Simulation summary

amorphous phase of InGaZnO4 (3 K/ps quench), In atom (neighbours O at 2.07, 2.15, 2.16, 2.24 and 2.38 Å; nearest metal Zn at 3.00 Å; 4.3 Å from the defect) at an O vacancy (charge +1; the missing O was bonded to 3 In and 1 Zn; nearest metals In at 2.1 Å, Zn at 2.2 Å, In at 2.6 Å, In at 3.1 Å and In at 3.3 Å) by DFT-r2SCAN (remark: a learned potential made the glass; it may ionize in a larger cell; this form is never the stable one in HSE06) -> net s spin on the atom (in its PAW sphere) 0.008 electrons, net p spin on the atom (in its PAW sphere) 0.000 electrons, net d spin on the atom (in its PAW sphere) 0.001 electrons
amorphous oxide of In and Ga in the atomic ratio 1:5, In atom (neighbours O at 2.09, 2.10, 2.11, 2.18 and 2.24 Å; nearest metal Ga at 3.19 Å; 4.28 Å from the defect) at an O vacancy (charge +1; the missing O was bonded to 1 In and 3 Ga; nearest metals Ga at 1.9 Å, Ga at 2.2 Å, Ga at 2.3 Å, In at 2.5 Å and Ga at 3.4 Å) by HSE06 on r²SCAN geometries (remark: a learned potential made the glass; this form is never the stable one in HSE06) -> net s spin on the atom (in its PAW sphere) 0.004 electrons, net p spin on the atom (in its PAW sphere) 0.002 electrons, net d spin on the atom (in its PAW sphere) 0.000 electrons
amorphous form of Ga2O3, H atom (neighbours Ga at 1.55 Å (which has 4 O); nearest O at 2.52 and 2.56 Å) at an O vacancy holding one H (charge 0; as H on metal; the missing O was bonded to 3 Ga; nearest metals Ga at 1.2 Å, Ga at 1.8 Å, Ga at 2.5 Å, Ga at 3.1 Å and Ga at 3.2 Å) by LAK on r²SCAN geometries (remark: a learned potential made the glass; this form is never the stable one in HSE06) -> net s spin on the atom (in its PAW sphere) 0.004 electrons
amorphous In-Ga-Zn oxide (In:Ga:Zn = 5:1:6), O atom (neighbours Ga at 1.87 Å (which has 3 O), Zn at 2.00 Å (4 O), In at 2.22 Å (6 O); 2.89 Å from the defect) at an O vacancy (charge +1; the missing O was bonded to 1 In, 1 Ga and 1 Zn; nearest metals Ga at 1.8 Å, Zn at 2.1 Å, In at 2.4 Å, Zn at 3.3 Å and Zn at 3.8 Å) by LAK on r²SCAN geometries (remark: a learned potential made the glass; it may ionize in a larger cell; this form is never the stable one in HSE06) -> net s spin on the atom (in its PAW sphere) 0.007 electrons, net p spin on the atom (in its PAW sphere) 0.055 electrons
amorphous Ga-Zn oxide (Ga:Zn = 1:5), O atom (neighbours Ga at 1.83 Å (which has 3 O), Zn at 1.99 Å (4 O), Zn at 2.17 Å (5 O), Zn at 2.29 Å (5 O); 2.86 Å from the defect) at an O vacancy (charge +1; the missing O was bonded to 1 Ga and 3 Zn; nearest metals Ga at 1.5 Å, Zn at 1.9 Å, Zn at 2.2 Å, Zn at 2.3 Å and Zn at 3.4 Å) by DFT-r2SCAN (remark: a learned potential made the glass; this form is never the stable one in HSE06) -> net s spin on the atom (in its PAW sphere) 0.004 electrons, net p spin on the atom (in its PAW sphere) 0.070 electrons
amorphous oxide of Ga and Zn in the atomic ratio 1:1, Ga atom (neighbours O at 1.81, 1.86, 1.87 and 1.91 Å; nearest metal Ga at 3.05 Å; 4.68 Å from the defect) at an O vacancy (charge +1; the missing O was bonded to 1 Ga and 3 Zn; nearest metals Ga at 1.8 Å, Zn at 2.1 Å, Zn at 2.7 Å, Ga at 2.8 Å and Zn at 3.1 Å) by DFT-r2SCAN (remark: a learned potential made the glass; this form is never the stable one in HSE06) -> net s spin on the atom (in its PAW sphere) 0.003 electrons, net p spin on the atom (in its PAW sphere) 0.003 electrons, net d spin on the atom (in its PAW sphere) 0.001 electrons
amorphous InGaZnO_x (In/Ga/Zn molar ratio 1/3/6), Zn atom (neighbours O at 1.92, 1.93 and 1.99 Å; H at 1.73 Å; nearest metal Zn at 2.88 Å; 1.73 Å from the defect) at interstitial H (charge 0; as H on metal; nearest metals Zn at 1.7 Å, Zn at 1.7 Å, Zn at 2.8 Å, Zn at 3.0 Å and Zn at 3.1 Å) by HSE06 on r²SCAN geometries (remark: a learned potential made the glass; the structure isn't a minimum in HSE06; this form is never the stable one in HSE06) -> net s spin on the atom (in its PAW sphere) -0.006 electrons, net p spin on the atom (in its PAW sphere) 0.011 electrons, net d spin on the atom (in its PAW sphere) 0.028 electrons
amorphous InGaZnO_x (In/Ga/Zn molar ratio 1/1/2), In atom (neighbours O at 2.02, 2.08, 2.11, 2.14 and 2.57 Å; nearest metal Zn at 3.06 Å; 5.0 Å from the defect) at an O vacancy (charge +1; the missing O was bonded to 2 In and 1 Ga; nearest metals In at 2.1 Å, Ga at 2.5 Å, In at 2.6 Å, Zn at 3.1 Å and In at 4.0 Å) by HSE06 on r²SCAN geometries (remark: a learned potential made the glass; this form is never the stable one in HSE06) -> net s spin on the atom (in its PAW sphere) 0.002 electrons, net p spin on the atom (in its PAW sphere) 0.001 electrons, net d spin on the atom (in its PAW sphere) 0.000 electrons
amorphous InGaZnO_x (In/Ga/Zn molar ratio 1/3/2), H atom (neighbours Ga at 1.56 Å (which has 3 O), Ga at 1.95 Å (3 O); nearest O at 2.52 and 2.66 Å) at an O vacancy holding one H (charge 0; as H on metal; the missing O was bonded to 2 Ga and 1 Zn; nearest metals Ga at 1.7 Å, Zn at 1.9 Å, Ga at 1.9 Å, Ga at 2.9 Å and Zn at 3.5 Å) by LAK on r²SCAN geometries (remark: a learned potential made the glass; this form is never the stable one in HSE06) -> net s spin on the atom (in its PAW sphere) 0.025 electrons
amorphous oxide of In and Ga in the atomic ratio 1:2, H atom (neighbours Ga at 1.67 Å (which has 4 O), In at 2.04 Å (5 O); nearest O at 2.48 and 2.49 Å) at an O vacancy holding one H (charge 0; as H on metal; the missing O was bonded to 3 In and 1 Ga; nearest metals Ga at 1.8 Å, In at 2.2 Å, In at 2.4 Å, In at 2.8 Å and Ga at 3.0 Å) by DFT-r2SCAN (remark: a learned potential made the glass; this form is never the stable one in HSE06) -> net s spin on the atom (in its PAW sphere) 0.007 electrons
amorphous oxide of Ga and Zn in the atomic ratio 2:1, H atom (neighbours Zn at 1.68 Å (which has 3 O); nearest O at 2.55 and 2.87 Å) with the most spin in its sphere at interstitial H (charge 0; as H on metal; nearest metals Zn at 1.7 Å, Zn at 2.8 Å, Ga at 3.2 Å, Ga at 3.3 Å and Ga at 3.4 Å) by HSE06 on r²SCAN geometries (remark: a learned potential made the glass; this form is never the stable one in HSE06) -> net s spin on the atom (in its PAW sphere) 0.276 electrons